Calculated properties

Calculations on SnSc₂Ge (C2/m, monoclinic) with r2SCAN yield an energy of formation of -0.71 eV/atom.

Calculations on AgGeF3 (P21/c) with r2SCAN yield an energy of formation of -1.92 eV/atom.

With r2SCAN+rVV10, we obtain for Y₂TiO₇ (P1̄, triclinic) an energy of formation of -3.02 eV/atom.

With r2SCAN, we obtain for CdCN₂ (R3̄m, rhombohedral) an energy of formation of -0.02 eV/atom.